First-principles data

| Formula | Space group | Method | Result |
|---|---|---|---|
| Zn8Cu4Mg | I4/m | r2SCAN meta-GGA | real part of the relative permittivity at 633 nm -7.8; ε″(633 nm) 28 |
| WV2Se6 | C2/m | r²SCAN+rVV10 | highest spin moment in any atom-centred sphere 1.18 Bohr magnetons |
| Sn12MgLa3 | P4/mmm | r2SCAN meta-GGA | E_form -0.39 eV atom⁻¹ |
| Ga4MnMgSe8 | P-4 | r²SCAN+rVV10 | highest spin moment in any atom-centred sphere 4.28 Bohr magnetons |